* KSnBi [P6_3mc]: r²SCAN+rVV10 nearest neighbours (Sn–Bi) 2.98 Å, nearest neighbours (K–Bi) 3.59 Å
* ZrTi4Mn [C2/m]: r2SCAN nearest neighbours (Ti–Mn) 2.41 Å, nearest neighbours (Zr–Mn) 2.77 Å
* Ba8Sr6Pt [R-3]: r2SCAN nearest neighbours (Ba–Pt) 3.12 Å, nearest neighbours (Sr–Sr) 4.38 Å, nearest neighbours (Ba–Sr) 4.41 Å
* C12H15Cl2NO2S [Cc]: r²SCAN+rVV10 nearest neighbours (H–N) 1.02 Å, nearest neighbours (C–H) 1.08 Å, nearest neighbours (C–C) 1.39 Å, nearest neighbours (O–S) 1.44 Å, nearest neighbours (C–Cl) 1.73 Å
* Rb2BaHg2Se4 [C2/m]: r²SCAN+rVV10 nearest neighbours (Hg–Se) 2.58 Å, nearest neighbours (Ba–Se) 3.23 Å, nearest neighbours (Rb–Se) 3.50 Å
* LiY3SiS7 [P6_3]: r2SCAN nearest neighbours (Si–S) 2.11 Å, nearest neighbours (Li–S) 2.53 Å, nearest neighbours (Y–S) 2.73 Å
* Rb3Er3PaS8 [R-3m]: r²SCAN+rVV10 nearest neighbours (Er–S) 2.72 Å, nearest neighbours (Pa–S) 2.74 Å, nearest neighbours (Rb–S) 3.32 Å
* Ba4NpPu3O12 [R-3]: r²SCAN+U nearest neighbours (Pu–O) 2.23 Å, nearest neighbours (Np–O) 2.24 Å, nearest neighbours (Ba–O) 2.74 Å
* Sc6PS4 [Cmcm]: r2SCAN nearest neighbours (Sc–S) 2.49 Å, nearest neighbours (Sc–P) 2.61 Å
* Co8Pt3 [C2/m]: r2SCAN nearest neighbours (Co–Co) 2.51 Å, nearest neighbours (Co–Pt) 2.55 Å
* Ba3Br2F4 [I4/mmm]: r2SCAN nearest neighbours (Ba–F) 2.68 Å, nearest neighbours (Ba–Br) 3.38 Å
* Fr2CdH4 [Pnma]: r2SCAN nearest neighbours (Cd–H) 1.83 Å, nearest neighbours (Fr–H) 3.15 Å
* RbNaSrBr4 [P2_1/m]: r²SCAN+rVV10 nearest neighbours (Na–Br) 2.74 Å, nearest neighbours (Sr–Br) 3.04 Å, nearest neighbours (Rb–Br) 3.31 Å
* AcHgIO6 [P312]: r2SCAN nearest neighbours (I–O) 1.89 Å, nearest neighbours (Hg–O) 2.35 Å, nearest neighbours (Ac–O) 2.54 Å
* TlCuInF6 [Imma]: r²SCAN+U nearest neighbours (Cu–F) 1.86 Å, nearest neighbours (In–F) 2.07 Å, nearest neighbours (Tl–F) 2.67 Å
* Zr2RhZn2In6 [P4/mmm]: r2SCAN nearest neighbours (Rh–In) 2.69 Å, nearest neighbours (Zn–In) 2.90 Å, nearest neighbours (Zr–Zn) 2.99 Å